HSE06@PBE run on CsPbI3 [P4/mbm] finished: computed band gap = 1.88 eV
r2SCAN+D3(BJ) run on Na2Ga2Se3Te [P3m1, trigonal], lattice parameters set to In2Ga2Se3Te values finished: computed band gap = 0.00 eV
LDA run on RuIrNi [I4mm] finished: computed band gap = 0.00 eV
GGA-PBEsol run on ScAlN2 [P4/mmm, tetragonal], at 6 gigapascals finished: computed band gap = 0.53 eV